Computed values

We ran HSE06 on r²SCAN geometries on AlN (space group P63mc) (wurtzite structure, in compression along [10-10], other stresses relaxed) (remark: not checked against measurements) and found that its ideal strength in compression (estimated at the strain where the r2SCAN stress peaks) is 34.1 GPa.
We ran GGA-PBEsol on SiO2 (space group P3121) (α-quartz structure, in compression along [0001], other stresses relaxed) (remark: not checked against measurements; in r2SCAN an instability sets in before the peak) and found that its compressive σ_ideal (Cauchy stress, first peak) is 14.7 GPa and its compressive engineering strain at peak stress is 20 %.
When Al (space group Fm-3m) (in compression along [111], other stresses relaxed) is calculated with GGA-PBEsol (remark: not checked against measurements; in r2SCAN an instability sets in before the peak), the compressive σ_ideal (Cauchy stress, first peak) is 14.8 GPa and the compressive engineering strain at peak stress is 14 %.